Simulation summary

r2SCAN+rVV10 run on OH-terminated amorphous SiO2 (4.1 OH nm⁻²), reaction Mo(CO)6 → Mo(CO)5* + CO at a full inhibitor layer of HCOOH (bound by HCOOH + OH* → CHO2* + H2O; 4.1 per nm²), A = 1.45 nm² per cell (remark: an unconfirmed saddle; one patch of a glass that a learned potential made; the slab has a lower form) finished: Bader charge of the reacting O atom at the transition state = -1.68 e, Bader charge of the reacting Mo atom at the transition state = 1.41 e, Bader charge of the reacting C atom at the transition state = 1.17 e